When Rb₂OsBrCl₆ (space group No. 2) is calculated with r²SCAN+rVV10 shifted to the HSE06 gap, the refractive index at 589 nm in a direction 25° from the a axis is 1.48, the refractive index at 589 nm for light polarized at 45° to b is 1.48 and the refractive index (589 nm, 18° from c) is 1.73. When BaZn(BO₃)F (space group No. 174) is calculated with r²SCAN shifted to the HSE06 gap, the refractive index for 589 nm light polarised normal to the c axis is 1.70 and the refractive index for 589 nm light polarised parallel to the c-axis is 1.67. When FeSe₂O₅ (space group No. 15) is calculated with r²SCAN+U shifted to the HSE06 gap, the n(589 nm, E ⊥ ab) is 1.88, the n_b(589 nm) is 2.11 and the a-axis refractive index at 589 nm is 2.17. When CaSi₇N₁₀ (space group No. 7) is calculated with r²SCAN shifted to the HSE06 gap, the refractive index approximately perpendicular to (001) at a wavelength of 589 nm is 1.95, the n_b(589 nm) is 1.96 and the refractive index at 589 nm in a direction 6° from the a axis is 1.97. When K₃Cd₂OsO₆ (space group No. 12) is calculated with r²SCAN shifted to the HSE06 gap, the n(589 nm, E ⊥ ab) is 2.00, the a-axis refractive index at 589 nm is 2.33 and the n_b(589 nm) is 2.55. We ran r²SCAN shifted to the HSE06 gap on TiNbSbO₆ (space group No. 2) and found that its refractive index at 589 nm in a direction 37° from the a axis is 2.39, its refractive index (589 nm, 26° from c) is 2.43 and its refractive index at 589 nm for light polarized at 39° to b is 2.52. We ran r²SCAN+U shifted to the HSE06 gap on BaCe₂O₄ (space group No. 62) and found that its a-axis refractive index at 589 nm is 2.10, its n_b(589 nm) is 2.08 and its refractive index for 589 nm light polarised parallel to the c-axis is 2.11. When Fr₂EuP₂O₇ (space group No. 15) is calculated with r²SCAN shifted to the HSE06 gap, the n(589 nm, E ⊥ ab) is 1.68, the a-axis refractive index at 589 nm is 1.70 and the n_b(589 nm) is 1.70. We ran r²SCAN shifted to the HSE06 gap on Ag₄TiS₄ (space group No. 121) and found that its refractive index for 589 nm light polarised normal to the c axis is 2.91 and its refractive index for 589 nm light polarised parallel to the c-axis is 2.83. When CsAcPdO₃ (space group No. 12) is calculated with r²SCAN shifted to the HSE06 gap, the refractive index for 589 nm light polarised parallel to the c-axis is 2.03, the refractive index n at 589 nm for polarisation normal to (100) is 2.30 and the n_b(589 nm) is 2.41. When Zr₃TiO₈ (space group No. 121) is calculated with r²SCAN shifted to the HSE06 gap, the refractive index for 589 nm light polarised normal to the c axis is 2.27 and the refractive index for 589 nm light polarised parallel to the c-axis is 2.15. When C12H13NOS (space group P21) is calculated with r²SCAN+rVV10 shifted to the HSE06 gap, the n_b(589 nm) is 1.74, the refractive index approximately perpendicular to (001) at a wavelength of 589 nm is 1.83 and the refractive index at 589 nm in a direction 3° from the a axis is 1.89. We ran r²SCAN shifted to the HSE06 gap on K₂SrTiO₄ (space group No. 31) and found that its a-axis refractive index at 589 nm is 1.73, its n_b(589 nm) is 1.71 and its refractive index for 589 nm light polarised parallel to the c-axis is 1.72. We ran r²SCAN shifted to the HSE06 gap + SOC on BiMg₂O₂(PO₄) (space group No. 63) and found that its a-axis refractive index at 589 nm is 1.89, its n_b(589 nm) is 1.83 and its refractive index for 589 nm light polarised parallel to the c-axis is 1.93. When Cu₃(SeO₃)₂I₂ (space group No. 12) is calculated with r²SCAN+rVV10 shifted to the HSE06 gap, the refractive index at 589 nm in a direction 40° from the a axis is 1.98, the refractive index (589 nm, 26° from c) is 2.74 and the n_b(589 nm) is 2.84. When RhF₃ (space group No. 36) is calculated with r²SCAN shifted to the HSE06 gap, the a-axis refractive index at 589 nm is 2.27, the n_b(589 nm) is 2.28 and the refractive index for 589 nm light polarised parallel to the c-axis is 2.30. We ran r²SCAN+rVV10 shifted to the HSE06 gap on K₃Sc₃HfSe₈ (space group No. 166) and found that its refractive index for 589 nm light polarised normal to the c axis is 2.89 and its refractive index for 589 nm light polarised parallel to the c-axis is 2.45. We ran r²SCAN shifted to the HSE06 gap on Cs₂NbF₆ (space group No. 12) and found that its refractive index approximately perpendicular to (001) at a wavelength of 589 nm is 1.54, its n_b(589 nm) is 1.56 and its refractive index at 589 nm in a direction 10° from the a axis is 1.57. When C₁₁H₁₅Cl₂NO₂ (space group No. 4) is calculated with r²SCAN+rVV10 shifted to the HSE06 gap, the refractive index at 589 nm in a direction 9° from the a axis is 1.63, the n_b(589 nm) is 1.71 and the refractive index approximately perpendicular to (001) at a wavelength of 589 nm is 1.79. We ran r²SCAN shifted to the HSE06 gap on LaAgOSe (space group No. 129) and found that its refractive index for 589 nm light polarised normal to the c axis is 2.80 and its refractive index for 589 nm light polarised parallel to the c-axis is 2.77. We ran r²SCAN shifted to the HSE06 gap on YbAlAsO (space group Pmc21) and found that its a-axis refractive index at 589 nm is 2.82, its n_b(589 nm) is 2.48 and its refractive index for 589 nm light polarised parallel to the c-axis is 2.52. We ran r²SCAN+U+rVV10 shifted to the HSE06 gap on Li₂MnBr₅ (space group No. 8) and found that its refractive index (589 nm, 6° from c) is 1.84, its n_b(589 nm) is 3.03 and its n (λ = 589 nm, E nearly ⊥ bc) is 2.77. We ran r²SCAN+U shifted to the HSE06 gap on CsUBr₅ (space group No. 15) and found that its refractive index (589 nm, 12° from c) is 1.78, its refractive index at 589 nm in a direction 37° from the a axis is 1.85 and its n_b(589 nm) is 1.86. When Rb₂LiPO₄ (space group No. 36) is calculated with r²SCAN shifted to the HSE06 gap, the a-axis refractive index at 589 nm is 1.58, the n_b(589 nm) is 1.59 and the refractive index for 589 nm light polarised parallel to the c-axis is 1.58.